[DFT-PBEsol] hexagonal TaC (space group P63/mmc, no. 194), neutral O in an interstitial position, 36-atom cell: near-Fermi-level density of states (DOS, window half-width ≈ 0.4 eV) = 0.396 states/eV per atom